{"compound": "In4AlBAs6", "space_group": "#21", "method": "PET-OMAD-S (machine-learned potential)", "E_form [eV per atom]": -0.1}
{"compound": "In2AuSb3", "space_group": "#44", "method": "DFT-PBE", "E_form [eV per atom]": 0.0}
{"compound": "BaSrHf2O6", "space_group": "I-42m", "method": "DFT-r2SCAN", "remark": "doubtful: it includes the strain energy of another functional's geometry", "E_form [eV per atom]": -3.7}
{"compound": "NbTiSiGe", "space_group": "#47", "method": "DFT-PBEsol", "E_form [eV per atom]": -0.4}